Calculations on tetragonal V2BiLuO8 in I-4, No. 82 with AM05+U yield a V/N of 12 Å³/atom. With PET-OMAD-S (machine-learned potential), we obtain for monoclinic Al3Pt4Ge in Pm, No. 6 a V/N of 16 Å³/atom. Calculations on monoclinic Zn2Sn3SeSTe3 in Cm, No. 8 with PBEsol yield a V/N of 29 Å³/atom. With r2SCAN, we obtain for Nb5Ag in Cmmm (+3% uniaxial strain along [100]) a V/N of 18 Å³/atom. Calculations on triclinic TlTeS in P1, No. 1 ((001) in-plane biaxial strain of +1.5%) with MS1 yield a V/N of 33 Å³/atom. Calculations on monoclinic InCu5 in C2/m, No. 12 ((001) in-plane biaxial strain of +3%) with PBEsol yield a V/N of 13 Å³/atom. With WC, we obtain for SrZnC2O6 in R-3 (+1.5% biaxial strain in the (10-10) plane) a V/N of 12 Å³/atom. Calculations on Ta2Pd in P4/nmm with r²SCAN+rVV10 yield a V/N of 17 Å³/atom.